formula, space group, method, result
CsLiSeO4, P31c, r2SCAN, EFG tensor eigenvalue V_zz for Cs -1.96 ×10²¹ V/m²; asymmetry parameter η of the Cs EFG tensor 0.00; abs(C_Q) for Cs 0.162 MHz; highest pure quadrupole resonance frequency of cesium 0.035 MHz; EFG tensor eigenvalue V_zz for Li 0.044 ×10²¹ V/m²; asymmetry parameter η of the Li EFG tensor 0.00
KNd(SO4)2·H2O, P21/c, r2SCAN, EFG tensor eigenvalue V_zz for K -1.66 ×10²¹ V/m²; asymmetry parameter η of the K EFG tensor 0.34; abs(C_Q) for K 2.42 MHz; highest pure quadrupole resonance frequency of potassium 1.23 MHz
Sc2Ni3Al, P63/mmc, r2SCAN, EFG tensor eigenvalue V_zz for Sc 0.60 ×10²¹ V/m²; asymmetry parameter η of the Sc EFG tensor 0.00; abs(C_Q) for Sc 3.17 MHz; highest pure quadrupole resonance frequency of scandium 0.680 MHz; EFG tensor eigenvalue V_zz for Ni -1.84 ×10²¹ V/m²; asymmetry parameter η of the Ni EFG tensor 0.02
β-Ti3Au, Pm-3n, r2SCAN, EFG tensor eigenvalue V_zz for Ti 3.17 ×10²¹ V/m²; asymmetry parameter η of the Ti EFG tensor 0.04; abs(C_Q) for Ti 18.9 MHz; highest pure quadrupole resonance frequency of titanium 4.06 MHz
Na4SrHg3F12, Im-3, r2SCAN, EFG tensor eigenvalue V_zz for Na -0.52 ×10²¹ V/m²; asymmetry parameter η of the Na EFG tensor 0.00; abs(C_Q) for Na 1.31 MHz; highest pure quadrupole resonance frequency of sodium 0.655 MHz; EFG tensor eigenvalue V_zz for Sr 0.00 ×10²¹ V/m²; EFG tensor eigenvalue V_zz for F 8.50 ×10²¹ V/m²
MgRhGe, Pnma, r2SCAN, EFG tensor eigenvalue V_zz for Mg -1.12 ×10²¹ V/m²; asymmetry parameter η of the Mg EFG tensor 0.02; abs(C_Q) for Mg 5.41 MHz; highest pure quadrupole resonance frequency of magnesium 1.62 MHz; EFG tensor eigenvalue V_zz for Rh -3.12 ×10²¹ V/m²; asymmetry parameter η of the Rh EFG tensor 0.79
Rb2Ag2HgCl6, R-3m, r2SCAN+rVV10, EFG tensor eigenvalue V_zz for Cl 11.8 ×10²¹ V/m²; asymmetry parameter η of the Cl EFG tensor 0.37; abs(C_Q) for Cl 23.3 MHz; highest pure quadrupole resonance frequency of chlorine 11.9 MHz
Nb5Bi4, I4/m, r2SCAN, EFG tensor eigenvalue V_zz for Bi -36.2 ×10²¹ V/m²; asymmetry parameter η of the Bi EFG tensor 0.19; abs(C_Q) for Bi 370 MHz; highest pure quadrupole resonance frequency of bismuth 61.4 MHz
AgGaSeS, I212121, r2SCAN, EFG tensor eigenvalue V_zz for Ag 4.76 ×10²¹ V/m²; asymmetry parameter η of the Ag EFG tensor 0.94; EFG tensor eigenvalue V_zz for Ga 0.16 ×10²¹ V/m²; asymmetry parameter η of the Ga EFG tensor 0.40; abs(C_Q) for Ga 0.660 MHz; highest pure quadrupole resonance frequency of gallium 0.338 MHz
K2FeCl4, P21, r2SCAN+U+rVV10, EFG tensor eigenvalue V_zz for Fe 19.2 ×10²¹ V/m²; asymmetry parameter η of the Fe EFG tensor 0.11
SrFeTeO6, P-31c, r2SCAN+U, EFG tensor eigenvalue V_zz for Sr -5.38 ×10²¹ V/m²; asymmetry parameter η of the Sr EFG tensor 0.28; abs(C_Q) for Sr 39.7 MHz; highest pure quadrupole resonance frequency of strontium 6.57 MHz; EFG tensor eigenvalue V_zz for Fe -1.66 ×10²¹ V/m²; asymmetry parameter η of the Fe EFG tensor 0.98
Y2In2AlSn3, Pmmm, r2SCAN, EFG tensor eigenvalue V_zz for Al 2.10 ×10²¹ V/m²; asymmetry parameter η of the Al EFG tensor 0.60; abs(C_Q) for Al 7.44 MHz; highest pure quadrupole resonance frequency of aluminum 2.11 MHz
Am2O(PO4)2, Cmce, r2SCAN, EFG tensor eigenvalue V_zz for P 1.96 ×10²¹ V/m²; asymmetry parameter η of the P EFG tensor 0.60
K8I3Br4Cl, R-3m, r2SCAN+rVV10, EFG tensor eigenvalue V_zz for I -2.69 ×10²¹ V/m²; asymmetry parameter η of the I EFG tensor 0.26; abs(C_Q) for I 44.7 MHz; highest pure quadrupole resonance frequency of iodine 13.2 MHz; EFG tensor eigenvalue V_zz for Cl 0.86 ×10²¹ V/m²; asymmetry parameter η of the Cl EFG tensor 0.00
La4NiSn3, Pmm2, r2SCAN, EFG tensor eigenvalue V_zz for Ni -3.61 ×10²¹ V/m²; asymmetry parameter η of the Ni EFG tensor 0.01; abs(C_Q) for Ni 14.1 MHz; highest pure quadrupole resonance frequency of nickel 7.07 MHz
NiAs-type AuSn, -, r2SCAN, EFG tensor eigenvalue V_zz for Sn 0.65 ×10²¹ V/m²; asymmetry parameter η of the Sn EFG tensor 0.00